Computed values

crystal & case & functional & remark & isotropic ²⁵Mg hyperfine coupling a [MHz] & axial ²⁵Mg hyperfine coupling b (A∥ = a + 2b) [MHz] \\
\hline
B1 MgO & Zr-for-Mg substitution, charge +1, spin 1/2, about D4h symmetry, nucleus: Mg with 6 O at 2.07 to 2.14 Å, 3.02 Å from the atom with the most spin, mean of 4 alike & PBEsol on HSE06 geometries & the isotropic part lacks core polarization & -0.04 & -0.20 \\